Within DFT-PBEsol, a (10-10)-oriented surface of hafnium titanium rhodium antimonide (Hf2Ti3RhSb3) (P6_3/mcm) is found to have a WF of 4.22 eV. Within DFT-r2SCAN, a (103)-oriented surface of ScTi2Ru3 intermetallic (P4/mmm) is found to have a WF of 4.32 eV. A (001)-oriented surface of NbSiSb (P4/nmm) was studied in DFT-r2SCAN, where its WF equals 4.89 eV. Within DFT-r2SCAN, a (20-23)-oriented surface of Rh3Sn2Bi intermetallic (P6/mmm) is found to have a WF of 4.52 eV. Within DFT-PBEsol, a (210)-oriented surface of rhodium telluride (Rh2Te) (Fm-3m) is found to have a WF of 4.65 eV. Within DFT-PBEsol, the (001) surface of BaAl2Ge2 (I4/mmm) is found to have a WF of 1.89 eV. A (111)-oriented surface of yttrium gallium hydride (YGaH2) (Cmcm) was studied in r2SCAN+rVV10, where its WF equals 3.91 eV. Within DFT-r2SCAN, the (0001) surface of Li3Mo2N4 (R-3m) is found to have a WF of 1.80 eV. Within DFT-r2SCAN, the (013) surface of Sc6Au5 (Immm) is found to have a WF of 3.19 eV. A (0001)-oriented surface of Si2Te3 (P-31m) was studied in r2SCAN+rVV10, where its WF equals 4.72 eV. Within DFT-r2SCAN, a (201)-oriented surface of vanadium molybdenum silicide (V2MoSi) (P4_2/mmc) is found to have a WF of 4.39 eV. The (100) surface of NbS2 (C2/m) was studied in r2SCAN+rVV10, where its WF equals 5.54 eV. Within DFT-r2SCAN, the (331) surface of Ca6Pb2ON (Fm-3m) is found to have a WF of 2.81 eV. Within DFT-r2SCAN, a (001)-oriented surface of InSc4Ge3O4 (P-4m2) is found to have a WF of 4.23 eV. Within DFT-r2SCAN, a (109)-oriented surface of tantalum molybdenum silicide (TaMo2Si6) (I4/mmm) is found to have a WF of 4.44 eV. The (110) surface of Fe3Pt (Fm-3m) was studied in DFT-r2SCAN, where its WF equals 4.88 eV. A (331)-oriented surface of ErHg2Cd intermetallic (Fm-3m) was studied in DFT (LDA), where its WF equals 4.39 eV. Within DFT-r2SCAN, a (100)-oriented surface of NbCoPb intermetallic (F-43m) (spin-unpolarized) is found to have a WF of 3.68 eV. A (100)-oriented surface of titanium niobium sulfide (TiNbS4) (C2/m) was studied in r2SCAN+rVV10, where its WF equals 5.63 eV. Within DFT-r2SCAN, the (210) surface of NiGe4As2 (Pnma) (no spin) is found to have a WF of 4.68 eV. Within r2SCAN+rVV10, a (101)-oriented surface of ScMgAl2 intermetallic (I4/mmm) is found to have a WF of 3.70 eV. A (131)-oriented surface of titanium vanadium carbide (TiV2C3) (C2/m) was studied in DFT-r2SCAN, where its WF equals 4.03 eV. The (111) surface of V3W (Pm-3n) was studied in DFT-r2SCAN, where its WF equals 3.96 eV. Within DFT-r2SCAN, a (112)-oriented surface of tungsten boride (W2B) (I4/mcm) is found to have a WF of 4.20 eV. A (041)-oriented surface of zirconium telluride (ZrTe3) (Cmcm) was studied in r2SCAN+D4, where its WF equals 5.13 eV. The (001) surface of TaNb2Te (P4/nmm) was studied in r2SCAN+rVV10, where its WF equals 3.94 eV. Within DFT-r2SCAN, a (001)-oriented surface of nickel phosphide (Ni3P2) (C2/m) (spin-unpolarized) is found to have a WF of 5.21 eV. A (100)-oriented surface of Ca2Cu3Zn8Al6 intermetallic (P-1) was studied in DFT-r2SCAN, where its WF equals 3.97 eV. Within DFT-r2SCAN, a (010)-oriented surface of K2GeH2 (P-1) is found to have a WF of 2.43 eV. Within DFT-r2SCAN, a (110)-oriented surface of ordered TaGe0.5Si1.5 (P4mm) is found to have a WF of 4.39 eV. Within DFT-r2SCAN, the (101) surface of V3N (C2221) is found to have a WF of 3.90 eV. Within DFT-r2SCAN, the (0001) surface of Ru2B (P63/mmc) is found to have a WF of 4.25 eV.